Calculated properties

crystal; symmetry; system; expt.; method; remark; ionization potential [eV]
Sr2HgAsSb(100) slab; #36; 6.9 Å thick film; -; r2SCAN; -; 4.06
MnSnS4; #10; 2D sheet, 1 layer thick; -; r²SCAN+rVV10; -; 6.61
CdI2-type VBr2; P-3m1; sheet, 4 layers; -; r²SCAN+D3(BJ); not the ground state; 5.20
ZnTe(100) slab; #136; 14.8 Å thick film; ZnTe (cubic): ionisation energy = 5.76 eV (298 K, photoelectric threshold); r²SCAN+SOC; -; 5.33